Task: estimate the r2SCAN+U result for Lu2NiFeO6 [No. 14].
Answer: energy of formation -2.64 eV per atom

Task: estimate the PBEsol result for YFeSi2 [No. 63].
Answer: energy of formation -0.76 eV per atom